{"formula": "clean Ir(111) surface", "case": "surface Ir atom (bonded to H and 9 Ir, and to C and B of the adsorbate; 0.1 Å above the adsorbate-free surface's top heavy atom; one of 3 alike) beside intact adsorbed BMe3, surface coverage 0.98 nm⁻²", "xc": "RPBE ΔSCF on r2SCAN+rVV10 geometries", "remark": "its lab check passed, but had no case like this; at best metastable, as a reacted form is lower", "Ir 4f7/2 binding energy (referenced to the Fermi level, calibrated to one measured line) [eV]": 60.63, "ΔBE(Ir 4f7/2) vs. the substrate peak [eV]": -0.18}